Computed values

formula; symmetry; method; result
Ir2 Rh1 Sn1 Y3 Zn2; Amm2; DFT (r2SCAN); "N_4d(EF) of Y in states/(eV·Y atom) 0.71; N_4d(EF) of Rh in states/(eV·Rh atom) 0.56; N_5d(EF) of Ir in states/(eV·Ir atom) 0.43; N_3d(EF) of Zn in states/(eV·Zn atom) 0.011; N_5s(EF) of Sn in states/(eV·Sn atom) 0.048; N_5p(EF) of Sn in states/(eV·Sn atom) 0.78"
C₁₂H₆Li₂O₄ (dilithium naphthalenedicarboxylate); P2₁/c; r²SCAN+rVV10; ΔHf -0.56 eV per atom